First-principles data

Formula, Symmetry, System, Theory, Remark, Result, experiment
amorphous indium gallium zinc oxide with an atomic ratio of In:Ga:Zn = 1:1:4, -, "Zn atom (neighbours O at 1.97, 2.01 and 2.02 Å; H at 1.62 Å; nearest metal Zn at 2.82 Å; 1.62 Å from the defect) at an O vacancy holding two H (charge 0; as two H on metals; the missing O was bonded to 1 In and 3 Zn; nearest metals Zn at 1.9 Å, Zn at 2.1 Å, Zn at 2.3 Å, In at 2.6 Å and Zn at 3.1 Å)", r²SCAN, "such values missed their lab check; a learned potential made the glass; the sign means little, as η is near 1", quadrupole coupling C_Q of ⁶⁷Zn 10.2 MHz; field-gradient asymmetry η 0.94, -
Si, -, "complex formed by substitutional Ge and interstitial Si (Ge_Si–Si_i), charge -1, spin 1/2, about Cs symmetry, nucleus: Si with 4 Si at 2.35 to 2.36 Å, 4.33 Å from the atom with the most spin, mean of 2 alike", r2SCAN on HSE06 geometries, probably depends on the cell's size; sensitive to the k-mesh; the isotropic part lacks core polarization, isotropic ²⁹Si hyperfine coupling a -86.7 MHz; axial ²⁹Si hyperfine coupling b (A∥ = a + 2b) -1.92 MHz, -
polar o-Hf0.5Zr0.5O2 with 6.25% of the cations replaced by Yb and 1.56% of the O sites left vacant as compensation, -, "zero external stress, one Hf15Zr15Yb2O63 SQS supercell, one domain, index 1 for the long axis and 3 for the polar axis, pointing along P relative to fluorite", PBEsol, not checked against measurements, elastic constant C11 363 GPa; elastic constant C22 374 GPa; elastic constant C33 370 GPa; elastic constant C23 127 GPa; elastic constant C13 117 GPa; elastic constant C12 148 GPa, -
free pair of neutral palladium and bismuth atoms, -, "lowest electronic state found, interaction energy divided by the bare nuclear Coulomb repulsion", scalar-relativistic r2SCAN, "not checked against measurements; lacks spin-orbit coupling, which matters here", screening function (2 Å apart) 4.55e-05; screening function (2.2 Å apart) -4.19e-05; screening function (2.4 Å apart) -7.65e-05, -
amorphous indium gallium zinc oxide with an atomic ratio of In:Ga:Zn = 2:1:2, -, "Ga atom (bonded to 5 O at 1.84 to 2.28 Å), melt-quench model no. 4, without defects", LAK on r2SCAN geometries, such values missed their lab check; a learned potential made the glass, quadrupole coupling C_Q of ⁷¹Ga -22.1 MHz, -
bixbyite In2O3, -, -, r²SCAN, -, lattice constant a 10.176 Å, a = 10.118 Å (bulk)
reaction HiPr-amd* → iPr-amd* + H* on Al-terminated θ-CuAl2(001), -, "HiPr-amd: N,N'-diisopropylacetamidine, iPr-amd: N,N'-diisopropylacetamidinate", r2SCAN+rVV10//rev-vdW-DF2, the same calculation in rev-vdW-DF2 missed its lab check, activation barrier from the adsorbed reactant 1.23 eV; energy of the transition state relative to the gas-phase reactant -0.77 eV, -
bare (0001) face of ruthenium, -, "reaction Ru(EtCp)2 → C14H17Ru* + H* (by C-H scission; Ru(EtCp)2 = bis(ethylcyclopentadienyl)ruthenium) at a full inhibitor layer of iodoethane (bound by EtI → C2H4* + I* + ½ H2; 2.5 per nm²), less one molecule per cell,, at a gas pressure of 10 Pa, in a 1.57 nm² simulation cell", transition-state theory on rev-vdW-DF2//r2SCAN+rVV10, not checked against measurements; assumes that the H is carried off; with estimated vibrations, "log10 of the net rate per site in s⁻¹, ignoring competing reactions (150 °C) 4.2; log10 of the net rate per site in s⁻¹, ignoring competing reactions (250 °C) 4.1; log10 of the net rate per site in s⁻¹, ignoring competing reactions (350 °C) 4.1", -
gas-phase dissociative electron attachment e⁻ + VCl3(NHMe) → VCl3 + NHMe⁻, -, -, r2SCAN-D4//ωB97X-D3(BJ), not checked against measurements, thermochemical threshold energy at 0 K 2.80 eV, -
a-InGaZnO4 at a low density of 5.53 g/cm³, -, "In atom (neighbours O at 2.05, 2.08, 2.11, 2.20 and 2.25 Å; nearest metal Zn at 3.01 Å; 4.55 Å from the defect) at an O vacancy (charge +1; the missing O was bonded to 3 In and 1 Ga; nearest metals In at 1.8 Å, Ga at 2.0 Å, In at 2.5 Å, In at 2.6 Å and Zn at 3.2 Å)", HSE06 on r2SCAN geometries, a learned potential made the glass; this form is never the stable one in HSE06, net s spin on the atom (in its PAW sphere) 0.002 electrons; net p spin on the atom (in its PAW sphere) 0.000 electrons; net d spin on the atom (in its PAW sphere) 0.001 electrons, -
a-SiO2 surface at a coverage of 4.1 Si-CH3 nm⁻², -, "etch step (*O)2Si(CH3)2 + HF(g) + HF(g) → (*O)SiF(CH3)2 + *OH + HF(g) (HF breaking the Si-O back bond, with a second HF as the proton's relay), Si center, neighbors before reaction O (1.64 Å), O (1.65 Å), C (1.84 Å) and C (1.85 Å), scission of the 1.65 Å bond, 1.45 nm² cell", HSE06-D3(BJ)//r2SCAN+rVV10 with a ωB97M-V cluster correction, not checked against measurements; one patch of a glass that a learned potential made; one site of one small amorphous model, co-adsorption energy of both molecules before reaction (negative if bound) -0.83 eV, -
zinc-blende Si0.5Ge0.5, "F-43m, No. 216", "interstitial vanadium atom, ordered-alloy cell, N↑ − N↓ equivalent to 3 μB with defect charge +2 and 4 μB with defect charge +1", HSE06, such energies were too low in their lab check, vertical emission energy if radiative (electron capture at charge +2) 0.67 eV; vertical photoionization energy (electron release from charge +1) 0.70 eV; vertical emission energy if radiative (hole capture at charge +1) 0.39 eV; vertical photoionization energy (hole release from charge +2) 0.42 eV, -
interstitial H near the interface of Al2O3 on As-terminated In0.5Ga0.5As(001), -, "5.0 Å into the amorphous Al2O3 from interface 1, the upper As-terminated (001) face of In0.5Ga0.5As against Al2O3, bonded to 1 O at charge +1, bonded to 2 Al at charge -1", HSE06, one site in one model; shallow levels aren't counted; its depth differs with its charge, stable charge across the gap of In0.5Ga0.5As -1 e, -
SiH4 on clean AlN(10-10), -, "coverage 1.08 per nm², reacted: split into SiH3 (on N) and H (on Al), 1 Si-H bond opened", RPBE-D3//r2SCAN+rVV10, not checked against measurements; other products may be lower, reactive adsorption energy from the gas (negative if exothermic) -2.32 eV, -
3C-SiC, F-43m, "La on Si's site, charge -1, no free-carrier scattering, 1e20 defects/cm³", PBEsol (partly with r2SCAN force constants) + T-matrix and Boltzmann transport, "the same calculation in r2SCAN missed its lab check on dopants that give free carriers; may not be converged in the phonon mesh; from a small supercell, whose images affect the defect strongly", lattice thermal conductivity at 300 K (with only the defect's mass change) 183 W/(m K), -
TiO2 in its rutile form, -, "(110) film strained 50% of the way to the lattice of RuO2, space group Cmm2, the ideal rutile cell's axes a ≤ b, single domain at 0 K and fixed strain", PBEsol, "the same calculation in r2SCAN+rVV10 missed its lab check; functionals disagree on how polar it is; the cell is polar, so this may be a frozen ferroelectric's response; undoped rutile TiO2 comes out much too soft", mean static permittivity 192; static permittivity normal to the film 251; static permittivity along a 196; static permittivity along b 196; static permittivity along c 185, -
Cu, "Fm-3m, No. 225", "close-packed step with a triangular microfacet (type B) between (111) terraces, vicinal (331), 5.1 Å terraces, step height 1 ML, no reconstruction, Cu site with CN = 9 for r_cut = 3.03 Å", PBEsol, -, outward displacement from the bulk site (normal to the vicinal surface) -0.02 Å; mean change in its bond lengths from the bulk -0.6 %; centre of its occupied d states (relative to the Fermi level) -2.57 eV, -
gas-phase reaction HfCl3(OiPr) → HfCl3(OH) + propene, -, -, PBE0-D3(BJ), -, magnitude of the transition state's imaginary frequency 1158 cm-1; C-H distance in the transition state (breaking bond) 1.217 Å; O-C distance in the transition state (breaking bond) 2.250 Å; O-H distance in the transition state (forming bond) 1.540 Å, -
monoclinic ZrO2, -, "interstitial Fe atom (Fe_i), μi = μi(pure element) for every species", HSE06, a lower state may be missing; a hybrid suits this metal reservoir poorly; not checked against measurements, formation energy with Fermi level in mid gap 0.86 eV; most stable charge with Fermi level in mid gap 2 e; formation energy with Fermi level at valence band top (charge +4) -6.76 eV; formation energy with Fermi level at valence band top (charge +3) -6.38 eV; formation energy with Fermi level at valence band top (charge +2) -4.41 eV; formation energy with Fermi level at valence band top (charge +1) -0.91 eV, -
amorphous In-Ga oxide (In:Ga = 3:1), -, "O atom (bonded to 2 In and 1 Ga at 1.83 to 2.09 Å), defect-free, quenched sample 1", LAK on r2SCAN geometries, such values missed their lab check; a learned potential made the glass, quadrupole coupling C_Q of ¹⁷O 4.97 MHz, -
N substituting for O in amorphous HfO2 sandwiched between W(110) electrodes, -, "interface #1, 1.1 Å from the electrode's outermost atomic layer, first shell of 1 Hf and 3 W, 8.8×10¹³/cm²", LAK, one site in one model; only its sign was checked against measurements, shift of the electron barrier (positive if the effective work function rises) 0.08 eV, -
β-Si3N4(0001) with 6.0 OH and 6.0 NH per nm², -, "HfCl4 adsorbed, 1.50 nm² cell", r2SCAN+rVV10, not checked against measurements; includes a surface proton's move; the slab has a lower form, molecular adsorption energy (negative if bound) -1.51 eV, -
single H atom inserted into amorphous TiSi, -, "single cell, lowest-energy site, Ti neighbors at 1.86, 1.86, 1.90 and 1.91 Å, no ZPE", r²SCAN, not checked against measurements; a learned potential made the glass, "solution energy at the most stable site (per atom, from H2 gas) -0.47 eV", -
F-atom loss on electron ionization of gaseous SnHF (products: SnH⁺ + F + 2 e⁻), -, -, CCSD(T)//ωB97X-D3(BJ), not checked against measurements, thermochemical threshold energy at 0 K 12.25 eV, -
the reaction MoCp2* + O* → Mo(Cp)* + cyclo[CH(O)CHCHCHCH]* on Mo(111), -, -, harmonic transition-state theory on rev-vdW-DF2, "this method missed its lab check on barriers; only an estimate, as no saddle converged", "log10 of the forward rate constant in s⁻¹ (200 °C, per site at unit coverages) -10.0; log10 of the forward rate constant in s⁻¹ (300 °C, per site at unit coverages) -6.0; log10 of the forward rate constant in s⁻¹ (400 °C, per site at unit coverages) -3.2; log10 of the backward rate constant in s⁻¹ (300 °C, per site at unit coverages) 1.5", -
interstitial O in amorphous In-Ga-Zn-O with an In:Ga:Zn atomic ratio of 2:3:1, -, "at a site where it rests at charge 0 as a peroxide ion, with O bonded to Ga at 2.11 Å, In at 2.20 Å, In at 2.54 Å, and O bonded to Ga at 2.16 Å, In at 2.17 Å, In at 2.48 Å", HSE06, "a learned potential made the glass; not checked against measurements, and a related check on crystals missed; a single hole may be bound too weakly; one site in one model; includes a lasting rearrangement of the glass; a lower form of another sort isn't counted", effective correlation energy U -0.94 eV, -
anatase TiO2, "I4_1/amd, No. 141", "Bi replacing Ti (Bi_Ti), lowest-energy configuration for each charge state", HSE06, an unsure charge correction; not checked against measurements, transition level above the valence band top at a hydrostatic volume change of +1.5% (+1/-1) 2.603 eV; transition level above the valence band top at +2% biaxial strain in the (001) plane (+1/-1) 2.567 eV; transition level above the valence band top at +1% strain under uniaxial stress along [100] (+1/-1) 2.664 eV, -
free pair of neutral cobalt and molybdenum atoms, -, lowest-energy electronic state found, scalar-relativistic r2SCAN, -, energy of the next electron configuration found above the lowest (1.6 Å apart) 0.09 eV; energy of the next electron configuration found above the lowest (1.8 Å apart) 0.10 eV; energy of the next electron configuration found above the lowest (2 Å apart) 0.14 eV, -
polar orthorhombic (Pca21) ZrO2 with Ba on 6.25% of the cation sites and W on 6.25% of the cation sites, -, "stress-free, one quasi-random Zr28Ba2W2O64 cell", r2SCAN+rVV10, "not checked against measurements; uncertain, as one strain is very soft", Hill bulk modulus 159 GPa; Hill shear modulus 76 GPa, -
amorphous Al2O3 bearing 7.2 fluorine atoms per square nanometer, -, "C atom (in CH3; bonded to 3 H, and to Al of the surface) of reacted InMe3 (split into C2H6In (on F) and CH3 (on Al)), adsorbed at a surface density of 0.90 × 10¹⁴ per cm²", r2SCAN ΔSCF on r2SCAN+rVV10 geometries, "not checked against measurements; one small patch, and a learned potential made the glass; the surface is metastable, as it has a lower form; other products may be lower", core-level C 1s binding-energy shift (relative to C bonded to 3 H and In in gaseous InMe3) 0.98 eV; initial-state part of the C 1s shift (relative to C bonded to 3 H and In in gaseous InMe3) 1.21 eV; final-state (screening) part of the C 1s shift (relative to C bonded to 3 H and In in gaseous InMe3) -0.23 eV, -
"substrate-free HfO2 film 6 cation layers thick, cut parallel to the (100) plane of the non-polar Pbcn crystal", -, "Miller indices referred to a 4.9 × 5.7 × 5.2 Å cell, NH substituted for O, 1 per 30 Å² surface cell on each side", LDA on r2SCAN+rVV10 geometries, not checked against measurements; sensitive to the arrangement of H, magnitude of the difference between its faces' vacuum levels 0.00 eV, -
Al(111) with a terrace I coverage of 0.9 nm⁻², -, "etch step *AlI + *I → AlI2(g) (the Al is an adatom, and takes I from the terrace), 1.10 nm² surface cell", RPBE//r2SCAN+rVV10, not checked against measurements; the open-shell product is less sure; the saddle may be that of another motion, "overall barrier (largest rise from any state to a later one, desorption included) 1.63 eV", -